We ran r2SCAN on the (010) surface of PtZn4 (Cm) and found that its work function is 4.55 eV.

We ran r2SCAN on the (110) surface of Ni3Zn3Ge4 (Im-3m) (no spin) and found that its work function is 4.48 eV.

We ran r2SCAN on a (110)-oriented Pt2B surface (P42/mnm, tetragonal) and found that its work function is 4.91 eV.

When a (001)-oriented NiPt3Si4 surface (P21/m, monoclinic) (no spin) is calculated with r2SCAN, the work function is 4.95 eV.